| Crystal | Symmetry | Theory | Formation energy per atom [eV atom⁻¹] | experiment |
|---|---|---|---|---|
| strontium scandium fluoride (SrScF5) | P-1 | r2SCAN | -4.2 | - |
| Na2SrGe | Fm-3m | r2SCANh | -0.2 | - |
| intermetallic Nb12MnIr3 | Fm-3 | r2SCAN | -0.4 | - |
| HfP2Se7 | C2/c | r2SCAN+rVV10 | -0.5 | - |
| Cs4Ag2WSiS8 | C2 | HSE06 | -1.0 | - |
| Co2GeO5 | P-1 | r2SCAN+U | -1.4 | - |
| Hf3SiC2 | P63/mmc | r2SCAN | -1.0 | - |
| intermetallic ScRuSn2 | Cmce | r2SCAN | -0.3 | - |
| zinc aluminum antimonide (Zn3AlSb3) | P-4m2 | r2SCAN+rVV10 | 0.0 | - |
| Au5SbS4 | P-1 | r2SCAN+rVV10 | -0.1 | - |
| hexagonal Ge2Sb2Te5 | P-3m1 | r2SCAN+D4 | -0.1 | formation enthalpy = -96.16 kJ/mol (layered tetradymite-like, 298 K, silver-saturated, extrapolated from 455-505 K, EMF of galvanic cells) |
| CoGa2O5 | R-3m | r2SCAN+U | -1.5 | - |